Calculated properties

Formula  Symmetry  Method  Isotropic aggregate V<sub>S</sub> [km s⁻¹]  Θ<sub>D</sub> (elastic) [K]
ordered In<sub>0.2</sub>Al<sub>0.8</sub>P<sub>0.2</sub>Sb<sub>0.8</sub>  I-4, no. 82  DFT-PBEsol  2.598  283.4
ordered Cd<sub>0.8</sub>Hg<sub>0.2</sub>Te<sub>0.3</sub>S<sub>0.1</sub>Se<sub>0.6</sub>  Pm, no. 6  PET-OMAD-S+D3(BJ) (machine-learned potential)  1.419  156.1